Calculated properties

Compound, Symmetry, System, Functional, Remark, Surface formation energy [J/m²], lab value
BaPd₂Au, #166, "(11-20)-oriented surface, 6.9 Å thick film", PET-OMAD-S (machine-learned potential), -, 1.0, -
AlY, #221, "(110)-oriented surface, 7.6 Å thick film", DFT (PBEsol), -, 1.3, -
Ca₃Al₂Ge₄, #12, "(110)-oriented surface, 15.4 Å thick film", r2SCAN meta-GGA, -, 0.9, -
TaNbSn, #107, "(100)-oriented surface, 5.3 Å thick film", HSE06 hybrid DFT, doubtful: it includes the strain energy of another functional's geometry, 2.4, -
LaO₂, #12, "(010)-oriented surface, 8.2 Å thick film", HSE06 hybrid DFT, -, 1.0, -
Zr2AgAl2, P4/mbm, "(100) surface, 13.2 Å film", HSE06 hybrid DFT, doubtful: it includes the strain energy of another functional's geometry, 1.9, -
Cs₂Al₂P₂S, #12, "(010)-oriented surface, 4.0 Å thick film", DFT (PBEsol), -, 0.4, -
Ti3GaC, P4/mbm, "(100) surface, 8.7 Å film", DFT (PBEsol), -, 2.5, -
V₂Pd₃, #63, "(001)-oriented surface, 8.7 Å thick film", MEAM (force field), -, 2.0, -
K₂CdO₂, #60, "(010)-oriented surface, 9.2 Å thick film", DFT (PBEsol), -, 0.6, -
SrZn, #62, "(001)-oriented surface, 15.5 Å thick film", DFT (PBEsol), -, 0.6, -
Ti₃Zn₂Ga, #65, "(100)-oriented surface, 5.9 Å thick film", HSE12s+SOC, doubtful: it includes the strain energy of another functional's geometry, 1.9, -
TaPt2, Pnma, "(001) surface, 8.5 Å film", DFT (PBEsol), -, 2.4, -
quicklime, #194, "(10-11)-oriented surface, 8.3 Å thick film", r2SCAN meta-GGA, -, 1.3, "CaO (Fm-3m): mean surface energy 1.31 J/m² (296 K, total surface energy, heat of solution)"
SrCu₄Sn₂, #140, "(101)-oriented surface, 8.4 Å thick film", r2SCAN meta-GGA, -, 1.0, -
Ag₄SiSe₄, #8, "(010)-oriented surface, 4.4 Å thick film", HSE06 hybrid DFT, doubtful: it includes the strain energy of another functional's geometry, 0.4, -
Ag₂TlAsS₄, #23, "(100)-oriented surface, 10.0 Å thick film", WC, doubtful: it includes the strain energy of another functional's geometry, 0.2, -
YbZnSn, #186, "(10-10)-oriented surface, 15.9 Å thick film", r2SCAN meta-GGA, doubtful, 1.3, -
Ca₃PdCu, #11, "(010)-oriented surface, 4.2 Å thick film", HSE12s+SOC, doubtful: it includes the strain energy of another functional's geometry, 0.6, -
Sc₂CS, #194, "(11-20)-oriented surface, 8.5 Å thick film", HSE06 hybrid DFT, doubtful: it includes the strain energy of another functional's geometry, 1.8, -
BeHg₂Te₃, #36, "(100)-oriented surface, 13.1 Å thick film", MACE-MPA-0 (machine-learned potential), -, 0.1, -
thallium gallium diselenide, #140, "(100)-oriented surface, 4.0 Å thick film", DFT (PBEsol), -, 0.2, -
Pd8CuIn2, C2/m, "(100) surface, 6.7 Å film", SevenNet-l3i5 (machine-learned potential), -, 1.2, -
Mn₂Al, #139, "(110)-oriented surface, 9.7 Å thick film", HSE06 hybrid DFT, doubtful: it includes the strain energy of another functional's geometry, 2.3, -
Ti₄SnC₂Se, #187, "(11-20)-oriented surface, 8.0 Å thick film", DFT-LDA, doubtful: it includes the strain energy of another functional's geometry, 2.3, -
K2NiF4-type barium orthostannate, -, "(100)-oriented surface, 4.2 Å thick film", PET-OMat-S (machine-learned potential), -, 0.7, -
Cr₅Mn, #12, "(110)-oriented surface, 10.6 Å thick film", MEAM (force field), -, 2.3, -
Mg₂Ir₃Zn₆, #12, "(001)-oriented surface, 9.5 Å thick film", r²SCAN+SOC, -, 1.5, -
Nb₂CrMn, #225, "(110)-oriented surface, 10.8 Å thick film", DFT-LDA, doubtful: it includes the strain energy of another functional's geometry, 3.2, -
CaTi₂Ir₃, #123, "(101)-oriented surface, 8.7 Å thick film", PET-MAD-S 1.6 (machine-learned potential), -, 2.4, -
PtNiCu₂Al₆, #8, "(010)-oriented surface, 4.1 Å thick film", DFT-LDA, doubtful: it includes the strain energy of another functional's geometry, 1.7, -
ordered Ag₂Te₀.₅Se₂.₅, #87, "(110)-oriented surface, 12.3 Å thick film", optB88-vdW, doubtful: it includes the strain energy of another functional's geometry, 0.6, -